{"compound": "GaAuRhLa2", "space_group": "P21/m", "method": "r2SCAN", "total DOS at the Fermi energy calculated with SOC [per eV per atom]": 0.73}
{"compound": "IrMo2B2", "space_group": "P4/mbm", "method": "r2SCAN", "total DOS at the Fermi energy calculated with SOC [per eV per atom]": 0.38}
{"compound": "Pt2Ni2ZrHf2As4", "space_group": "Pm", "method": "r2SCAN", "total DOS at the Fermi energy calculated with SOC [per eV per atom]": 0.22}
{"compound": "SnInCo3S2", "space_group": "R-3m", "method": "r2SCAN", "total DOS at the Fermi energy calculated with SOC [per eV per atom]": 0.13}
{"compound": "AgGa4Bi", "space_group": "C2/m", "method": "r2SCAN", "total DOS at the Fermi energy calculated with SOC [per eV per atom]": 0.31}
{"compound": "Pt3NiLa2Sb4", "space_group": "P-4m2", "method": "r2SCAN", "total DOS at the Fermi energy calculated with SOC [per eV per atom]": 0.33}
{"compound": "Pt3V12Si", "space_group": "Pmmm", "method": "r2SCAN", "total DOS at the Fermi energy calculated with SOC [per eV per atom]": 1.11, "cohesive energy with SOC [eV atom⁻¹]": 5.24}
{"compound": "Os3NiYb2", "space_group": "R-3m", "method": "r2SCAN", "total DOS at the Fermi energy calculated with SOC [per eV per atom]": 2.11}
{"compound": "HfRhIrAl", "space_group": "F-43m", "method": "r2SCAN", "total DOS at the Fermi energy calculated with SOC [per eV per atom]": 0.64, "cohesive energy with SOC [eV atom⁻¹]": 6.37}
{"compound": "AuRhNb", "space_group": "I4mm", "method": "r2SCAN", "total DOS at the Fermi energy calculated with SOC [per eV per atom]": 0.60}
{"compound": "Pt2YSi", "space_group": "Pnma", "method": "r2SCAN", "total DOS at the Fermi energy calculated with SOC [per eV per atom]": 0.37, "cohesive energy with SOC [eV atom⁻¹]": 5.98}
{"compound": "Sn3MgBa4O12", "space_group": "Im-3m", "method": "r2SCAN", "total DOS at the Fermi energy calculated with SOC [per eV per atom]": 0.52}
{"compound": "SnZnBaSb2", "space_group": "Cmc21", "method": "r2SCAN+rVV10", "total DOS at the Fermi energy calculated with SOC [per eV per atom]": 0.08}
{"compound": "Au2Ag4Pd3", "space_group": "C2/m", "method": "r2SCAN", "total DOS at the Fermi energy calculated with SOC [per eV per atom]": 0.25}
{"compound": "Bi2InBaCs2", "space_group": "Pmc21", "method": "r2SCAN+rVV10", "total DOS at the Fermi energy calculated with SOC [per eV per atom]": 0.21}
{"compound": "Au2BaP", "space_group": "I-4m2", "method": "r2SCAN+rVV10", "total DOS at the Fermi energy calculated with SOC [per eV per atom]": 0.43}